Calculated properties

PbSi5Ge6 [P3m1], neutral missing Ge atom (site 2 of 6), 36-atom cell, from the pure elements
functional: r2SCAN
remark: doubtful: the cell's symmetry or starting geometry may have kept it from a lower structure
formation energy E_f: -0.35 eV

AcIrCoO6 [P312], neutral Ac self-interstitial, 27-atom cell, from the pure elements
functional: PBEsol
formation energy E_f: -3.43 eV

Ca8As5P [I-4], neutral missing Ca atom (site 1 of 2), 28-atom cell, from the pure elements
functional: MS-PBEl
remark: doubtful: it includes the strain energy of another functional's geometry
formation energy E_f: 2.38 eV

SnSi5CGe5 [Pmm2], neutral missing Si atom (site 2 of 5), 48-atom cell, from the pure elements
functional: PBEsol
formation energy E_f: 2.04 eV

Pb2SnSeTe2 [P3m1], neutral Te self-interstitial, 24-atom cell, from the pure elements
functional: LDA
remark: doubtful: it includes the strain energy of another functional's geometry
formation energy E_f: 2.04 eV

TaNbSi3C5 [P3m1], neutral Ta self-interstitial, 40-atom cell, from the pure elements
functional: OFR2
remark: doubtful: it includes the strain energy of another functional's geometry
formation energy E_f: 4.04 eV

RuCu4Al10 [I4/mmm], neutral C interstitial, 30-atom cell, from the pure elements
functional: HSE06
remark: doubtful: it includes the strain energy of another functional's geometry
formation energy E_f: 1.16 eV

MgPbSSe [P-6m2], neutral Pb-on-Se antisite, 32-atom cell, from the pure elements
functional: PET-OMat-S (machine-learned potential)
remark: doubtful: it includes the strain energy of another functional's geometry
formation energy E_f: 3.38 eV